First-principles data

compound; system; method; remark; binding energy Eb of the copper 2p3/2 level with respect to the Fermi energy after calibration to one experimental line [eV]; copper 2p3/2 core-electron binding energy shift (ΔCEBE) from the same level in the substrate [eV]; Cu 2p3/2 BE shift from the substrate line (initial-state part only) [eV]; final-state component of the Cu 2p3/2 CLS (referenced to the substrate line) [eV]
uncovered (111) face of copper; "surface Cu atom (bonded to 9 Cu, and to Cl and Mo of the adsorbate; 0.1 Å above the adsorbate-free surface's top heavy atom) beside the adsorbed product of the step MoOCl4 → MoOCl3* + Cl*, surface coverage 1.14 nm⁻²"; r2SCAN ΔSCF on r2SCAN+rVV10 geometries; "its lab check passed, but had no case like this; may be in another magnetic state; the product may have lower forms"; 932.51; -0.29; -0.20; -0.09